## MgO, Na replacing Mg neighboring B replacing Mg (Na(Mg)–B(Mg)), charge -1, spin 1/2, about Cs symmetry, nucleus: Mg with 6 O at 2.05 to 2.13 Å and 1 B at 2.53 Å, 2.53 Å from the atom with the most spin, mean of 2 alike
HSE results
²⁵Mg nuclear quadrupole coupling constant: -1.63 MHz
EFG asymmetry parameter η: 0.76
Voronoi spin population of the atom: 0.007 electrons
s-orbital spin population in the atom's PAW sphere: 0.002 electrons
Nd↑ − Nd↓ in the atom's PAW sphere: 0.001 electrons